A surface Mo atom (bonded to 10 Mo, and to C and O of the adsorbate; 0.1 Å above the adsorbate-free surface's top heavy atom) beside intact adsorbed EtCOOH on uncovered (110) face of molybdenum (adsorbed at a surface density of 0.89 × 10¹⁴ per cm²) was studied in RPBE ΔSCF on r2SCAN+rVV10 geometries (remark: its lab check passed, but had no case like this), where its molybdenum 3d5/2 electron binding energy below the Fermi level after calibration against a single experimental peak equals 227.77 eV and its Mo 3d5/2 relative binding energy (substrate line set to zero) equals -0.12 eV.